* monoclinic hafnium zirconate (space group Pc), substitutional Al on the Hf site neighboring substitutional Si on the Hf site, ordered alloy: r2SCAN meta-GGA (remark: the host may rearrange around Al_Hf–Si_Hf(+1); the host may rearrange around Al_Hf–Si_Hf(+2)) (2+/1+) charge transition level above the VBM 0.05 eV
* tetragonal Cd<sub>4</sub>TeSe<sub>2</sub>S (space group I-42m), substitutional F on the Te site: r²SCAN+rVV10 with HSE06 band edges (remark: further charges may be stable) (1+/1-) charge transition level above the VBM 1.49 eV, (1+/1-) charge transition level below the CBM 0.07 eV
* rhombohedral MgGeTe<sub>2</sub> (space group R-3m), native Ge interstitial: HSE06 hybrid DFT (remark: further charges may be stable) (2+/1+) charge transition level above the VBM 0.63 eV, (2+/1+) charge transition level below the CBM 0.00 eV, (1+/0) charge transition level above the VBM 0.63 eV, (1+/0) charge transition level below the CBM 0.00 eV
* monoclinic zirconium(IV) molybdate (space group C2/m), substitutional Cl on the O site, 4i site at (0.39, 0, 0.63): HSE06 hybrid DFT (1+/0) charge transition level above the VBM 3.35 eV, (1+/0) charge transition level below the CBM 1.08 eV, (0/1-) charge transition level above the VBM 4.24 eV, (0/1-) charge transition level below the CBM 0.19 eV
* triclinic Zr<sub>3</sub>Y<sub>4</sub>O<sub>12</sub> (space group P-1), native O interstitial: HSE06 hybrid DFT (1+/0) charge transition level above the VBM 0.79 eV, (1+/0) charge transition level below the CBM 5.04 eV, (0/2-) charge transition level above the VBM 2.03 eV, (0/2-) charge transition level below the CBM 3.79 eV
* orthorhombic strontium hexafluorozirconate (space group Cmme), substitutional Al on the Zr site: HSE06 hybrid DFT (0/1-) charge transition level above the VBM 1.88 eV, (0/1-) charge transition level below the CBM 6.84 eV
* trigonal KPaAs<sub>2</sub>O<sub>8</sub> (space group P-3m1), O vacancy defect: DD-RSH-CAM (remark: further charges may be stable; The perfect crystal gains by a distortion that a defect or a carrier set off in another calculation, so it is probably unstable at 0 K, and these numbers are for the undistorted form) (2+/1+) charge transition level above the VBM 2.53 eV, (2+/1+) charge transition level below the CBM 4.85 eV, (1+/0) charge transition level above the VBM 2.65 eV, (1+/0) charge transition level below the CBM 4.73 eV
* ZrS3 (space group Cmcm), As on S's site, site 8g at 0.2 0.91 0.25: HSE06 hybrid DFT (3+/2+) charge transition level above the VBM 0.26 eV, (3+/2+) charge transition level below the CBM 1.57 eV, (2+/1+) charge transition level above the VBM 0.35 eV, (2+/1+) charge transition level below the CBM 1.48 eV, (1+/0) charge transition level above the VBM 0.82 eV, (1+/0) charge transition level below the CBM 1.00 eV
* pyrope (Al<sub>2</sub>Mg<sub>3</sub>Si<sub>3</sub>O<sub>12</sub>), Si vacancy defect: r²SCAN with HSE06 band edges (remark: further charges may be stable) (2+/1+) charge transition level above the VBM 1.87 eV, (2+/1+) charge transition level below the CBM 5.18 eV, (1+/0) charge transition level above the VBM 2.48 eV, (1+/0) charge transition level below the CBM 4.57 eV, (0/2-) charge transition level above the VBM 3.11 eV, (0/2-) charge transition level below the CBM 3.95 eV
* orthorhombic AuKS<sub>5</sub> (space group Ibam), S vacancy defect, 16k site at (0.21, 0.18, 0.11): HSE06 hybrid DFT (remark: From another starting structure this defect rearranged the whole cell, so a lower form exists, its energies are upper limits, and its levels may be wrong) (1+/0) charge transition level above the VBM 0.09 eV, (1+/0) charge transition level below the CBM 2.53 eV
* gallium(III) phosphide, substitutional N on the P site neighboring substitutional Te on the P site: r2SCAN meta-GGA (remark: the host may rearrange around N_P–Te_P(-1)) (1+/1-) charge transition level above the VBM 1.57 eV
* Y3BiO7 (space group P-1), Bi on Y's site, site 2i at 0.46 0.99 0.25: HSE06 hybrid DFT (remark: further charges may be stable) (2+/1+) charge transition level above the VBM 1.55 eV, (2+/1+) charge transition level below the CBM 1.50 eV, (1+/0) charge transition level above the VBM 1.58 eV, (1+/0) charge transition level below the CBM 1.47 eV
* chalcopyrite cadmium silicon diarsenide (space group I-42d), As antisite on the Si site: r²SCAN with HSE06 band edges (1+/0) charge transition level above the VBM 1.01 eV, (1+/0) charge transition level below the CBM 0.42 eV, (0/1-) charge transition level above the VBM 1.23 eV, (0/1-) charge transition level below the CBM 0.20 eV
* cubic Cd<sub>3</sub>HgSe<sub>4</sub> (space group P-43m), H interstitial: DD-RSH-CAM (1+/0) charge transition level above the VBM 1.44 eV, (1+/0) charge transition level below the CBM 0.00 eV
* Mg2VN3 (space group Cmc21), Ni on Mg's site: HSE06 hybrid DFT (1+/0) charge transition level above the VBM 0.74 eV, (1+/0) charge transition level below the CBM 2.32 eV, (0/1-) charge transition level above the VBM 2.85 eV, (0/1-) charge transition level below the CBM 0.20 eV
* m-hafnium dioxide, substitutional Ca on the Hf site neighboring substitutional F on the O site: r2SCAN meta-GGA (remark: the host may rearrange around Ca_Hf–F_O(+1)) (1+/1-) charge transition level above the VBM 0.13 eV
* β-yttrium trifluoride, substitutional Ca on the Y site: DD-RSH-CAM (remark: further charges may be stable) (0/1-) charge transition level above the VBM 3.38 eV, (0/1-) charge transition level below the CBM 10.18 eV
* Mg2(BO3)F (space group Pnma), Li on Mg's site, site 4c at 0.13 0.25 0.57: r²SCAN with HSE06 band edges (remark: further charges may be stable) (0/1-) charge transition level above the VBM 2.04 eV, (0/1-) charge transition level below the CBM 4.50 eV
* rhombohedral LuBiB<sub>2</sub>O<sub>6</sub> (space group R-3), substitutional Ni on the Lu site: HSE06 hybrid DFT (1+/0) charge transition level above the VBM 0.09 eV, (1+/0) charge transition level below the CBM 5.16 eV, (0/1-) charge transition level above the VBM 0.58 eV, (0/1-) charge transition level below the CBM 4.67 eV, (1-/3-) charge transition level above the VBM 4.41 eV, (1-/3-) charge transition level below the CBM 0.84 eV
* zinc-blende CdTe (space group F-43m), As on Te's site next to As on Te's site: HSE06 hybrid DFT (remark: a lower state of As_Te–As_Te(-1) may be missing) (1-/2-) charge transition level above the VBM 0.58 eV, (1-/2-) charge transition level below the CBM 0.93 eV
* beta-trisilicon tetranitride, substitutional Br on the N site, 2c site (1/3, 2/3, 0.25): DD-RSH-CAM (remark: further charges may be stable) (2+/1+) charge transition level above the VBM 3.19 eV, (2+/1+) charge transition level below the CBM 3.73 eV, (1+/0) charge transition level above the VBM 3.83 eV, (1+/0) charge transition level below the CBM 3.08 eV
* normal spinel dimagnesium titanate (space group Fd-3m), substitutional Al on the Ti site: r²SCAN with HSE06 band edges (remark: further charges may be stable) (0/1-) charge transition level above the VBM 1.87 eV, (0/1-) charge transition level below the CBM 4.43 eV
* gallium(III) nitride, substitutional C on the N site neighboring substitutional Mn on the Ga site: r2SCAN meta-GGA (1+/0) charge transition level above the VBM 1.14 eV, (0/1-) charge transition level above the VBM 1.54 eV, (1-/2-) charge transition level above the VBM 2.76 eV
* Li4GeO4 (space group Cmcm), Sb on Ge's site: DD-RSH-CAM (1+/0) charge transition level above the VBM 5.83 eV, (1+/0) charge transition level below the CBM 2.83 eV, (0/1-) charge transition level above the VBM 6.56 eV, (0/1-) charge transition level below the CBM 2.10 eV